Calculated properties

Task: estimate the optB88-vdW on rev-vdW-DF2 geometries result for an ordered monolayer of the phosphonic acid C11H23O3P (R-PO(OH)2 → RPO3H* + ½ H2, R = undec-10-enyl) on clean Ir(111) (3.93 molecules per nm², 1 per cell) (remark: not checked against measurements; noisy by about 0.05 eV).
Answer: substrate work function before coating 5.77 eV